DFT results

Within r2SCAN, InMnNaS3 [No. 4] is found to have a net spin moment of 0.00 μB/atom.

Within r2SCAN, Zn2Au2K [No. 164] is found to have a volume per atom of 25.4 A^3/atom.

Within r2SCAN, BaH2 [P63/mmc] is found to have a net spin moment of 0.00 μB/atom.

Within r2SCAN+U, CeNaCs2F6 [No. 164] is found to have a calculated smallest direct gap of 2.26 eV.

CoMn2AsN [No. 140] was studied in r2SCAN, where its spin polarisation of the current along its most favourable direction equals 36 %, its maximum altermagnetic spin splitting equals 0.76 eV, its average altermagnetic spin splitting equals 0.169 eV and its energy of the lowest non-altermagnetic order relative to the lowest altermagnetic order equals 41.2 meV per magnetic atom.

Within r2SCAN, BeK2S2 [No. 14] is found to have an enthalpy of formation of -1.32 eV atom⁻¹.

Within r2SCAN+rVV10, VCs2F6 [No. 186] is found to have a spin polarisation of the current along its most favourable direction of 0.0 %, a maximum altermagnetic spin splitting of 0.00 eV, an average altermagnetic spin splitting of 0.000 eV and an energy of the lowest non-altermagnetic order relative to the lowest altermagnetic order of 0.0 meV per magnetic atom.

Ga2AlN3 [Cmc21] was studied in a fit to the RPA's screening (on r2SCAN's bands), where its range-separation parameter of the model dielectric function equals 1.41 Å⁻¹.

Within r2SCAN+D4, AuSbF8 [No. 2] is found to have an enthalpy of formation of -1.88 eV atom⁻¹.

NaBO2 [Cmc21] was studied in r2SCAN+rVV10, where its ρ_calc equals 2.19 g/cm^3, its energy above the convex hull of competing phases equals 57 meV atom⁻¹ and its cohesive energy equals 5.69 eV atom⁻¹. Experiment gives NaBO2 (phase not stated) a density of 2.46 g/cm³ (298 K, hexagonal crystals).

SrPtGa [Pnma] was studied in r2SCAN, where its ρ_calc equals 8.92 g/cm^3, its cohesive energy equals 4.31 eV atom⁻¹ and its N(EF) equals 0.77 per eV per atom.

Within r2SCAN, ZnNi2Se [No. 139] is found to have a ρ_calc of 8.50 g/cm^3, an energy above the convex hull of competing phases of 529 meV atom⁻¹, a cohesive energy of 3.22 eV atom⁻¹ and a N(EF) of 0.41 per eV per atom.

PbMgC2O6 [No. 148] was studied in AFQMC on cohesion (with the RPA's size correction), where its AFQMC cohesive energy equals 5.50 eV atom⁻¹ and its relative correlation contribution to the cohesive energy equals 37 %.

Within r2SCAN, Au7P10I [No. 189] is found to have a modulus of rigidity (G) of 40 GPa and a Young's modulus of 105 GPa.

PtUGe [No. 109] was studied in r2SCAN, where its enthalpy of formation equals -0.81 eV atom⁻¹.

V3Na2O6 [No. 8] was studied in r2SCAN, where its ρ_calc equals 3.96 g/cm^3, its energy above the convex hull of competing phases equals 37 meV atom⁻¹ and its cohesive energy equals 5.49 eV atom⁻¹.